Computed values

GdMoO4Br (space group P-1)
functional: r2SCAN meta-GGA
bulk elastic modulus: 54 GPa

NiSnO3 (space group R-3)
functional: r²SCAN+U
bulk elastic modulus: 183 GPa

MnWVB4 (space group Imm2, #44)
functional: r2SCAN meta-GGA
bulk elastic modulus: 278 GPa

Co3Mn5 (space group Cmmm, #65)
functional: r2SCAN meta-GGA
bulk elastic modulus: 145 GPa

FeMoSi (space group Pnma, #62)
functional: r2SCAN meta-GGA
bulk elastic modulus: 207 GPa

Fe2NdP2 (space group I4/mmm, #139)
functional: r2SCAN meta-GGA
bulk elastic modulus: 96 GPa

Ga2GeTe (space group I-42d, #122)
functional: r2SCAN meta-GGA
bulk elastic modulus: 53 GPa

Hf4CN3 (space group R-3m, #166)
functional: r2SCAN meta-GGA
bulk elastic modulus: 271 GPa

NbIrSi (space group Pnma)
functional: r2SCAN meta-GGA
bulk elastic modulus: 262 GPa

WMo (space group Fd-3m)
functional: r2SCAN meta-GGA
bulk elastic modulus: 298 GPa

FeMnNiS4 (space group Imma, #74)
functional: r2SCAN meta-GGA
bulk elastic modulus: 83 GPa

ordered Hf0.5Zr0.5N (space group P4/mmm, #123)
functional: r2SCAN meta-GGA
bulk elastic modulus: 273 GPa

NbTiCrSe4 (space group Cm, #8)
functional: r2SCAN meta-GGA
bulk elastic modulus: 71 GPa

Lu3Os3Ga8Sb (space group Pm-3m)
functional: r2SCAN meta-GGA
bulk elastic modulus: 138 GPa

CaF2-type cobalt disilicide
functional: r2SCAN meta-GGA
bulk elastic modulus: 198 GPa
expt.: CoSi2 (Fm-3m): bulk modulus = 158 GPa (298 K, 660 Å film on Si(100), from fitted C11 and C12, Brillouin scattering)

GaSr3N3 (space group P63/m, #176)
functional: r2SCAN meta-GGA
bulk elastic modulus: 67 GPa